First-principles data

## α-cristobalite SiO2(101) with 4.9 single silanols per nm², reaction O-Mg(C5H5)* + O3 → O-Mg(C5H5O3)* (oxidant's insertion; following O-H* + MgCp2 → O-Mg(C5H5)* + CpH; the grafted Mg is bonded to one O and one OH of the surface), 1.63 nm² cell
HSE06-D3(BJ)//r2SCAN+rVV10 results
remark: not checked against measurements; a barrierless path may exist; a higher saddle may lie on the way; a spin crossing wasn't calculated; one determinant describes ozone poorly; other bonds change too; the saddle covers only part of the step; the saddle may be that of another motion
energy barrier measured from the start of the path: 0.32 eV
transition state energy with respect to the isolated reactants: -1.88 eV